Calculated properties

According to r2SCAN molecular dynamics, one impact of a neutral 6.8 eV Xe atom on pristine Pt(111) (angle to normal: 30°, impact parameters: 1.18 Å and 1.58 Å (two top-layer Pt atoms), slab temperature: 0 K) (remark: one trajectory, not a mean) has a maximum Xe penetration depth (measured from the highest target atom, negative above it) of -1.77 Å, a nearest approach of the impinging particle to any platinum atom of 2.13 Å and a maximum Pt recoil energy in the slab of 2.16 eV.